First-principles data

## a-InGaZnO4 at a low density of 4.75 g/cm³, Zn atom (neighbours O at 1.92 and 1.94 Å; H at 1.53 Å; nearest metal Zn at 2.87 Å; 1.53 Å from the defect) at an O vacancy holding one H (charge -1; as H on metal; the missing O was bonded to 2 In and 1 Zn; nearest metals In at 1.4 Å, In at 2.4 Å, Zn at 2.6 Å, Ga at 3.1 Å and In at 3.7 Å)
LAK on r2SCAN geometries results
remark: such values missed their lab check; a learned potential made the glass; metals trap two of the electrons, and in HSE06 such forms are almost never as stable as charge +1
⁶⁷Zn NMR quadrupolar coupling parameter C_Q: 52.0 MHz
EFG asymmetry parameter η: 0.60